Simulation summary

RuAl<sub>2</sub>B<sub>6</sub> (R-3m, no. 166), R-3m-type order, 42% pairs of dissimilar atoms by r2SCAN meta-GGA → formation energy from the elements -0.02 eV/atom
Mg<sub>3</sub>SnSe<sub>2</sub>Te<sub>2</sub> (Pmmm, no. 47) by DFT (PBEsol) → formation energy from the elements -0.80 eV/atom
ordered Mg<sub>0.5</sub>Zn<sub>0.5</sub>Br<sub>2</sub> (Cmmm, no. 65) by DFT (PBE) → formation energy from the elements -1.17 eV/atom
Pb<sub>2</sub>HfTiO<sub>6</sub> (Amm2, no. 38) by DFT (PBE) (remark: doubtful: it includes the strain energy of another functional's geometry) → formation energy from the elements -2.38 eV/atom
CdZnW2O8 (P2) by DFT (PBE) → formation energy from the elements -1.89 eV/atom
BaHg<sub>2</sub>P<sub>2</sub> (I4/mmm, no. 139) by PW91 → formation energy from the elements -0.59 eV/atom
lead(II) zirconate (P4mm, no. 99) by AM05 (remark: doubtful: it includes the strain energy of another functional's geometry) → formation energy from the elements -2.44 eV/atom
Pd<sub>3</sub>Au<sub>3</sub>Sn<sub>2</sub> (R3m, no. 160) by PET-OMat-S (machine-learned potential) → formation energy from the elements -0.25 eV/atom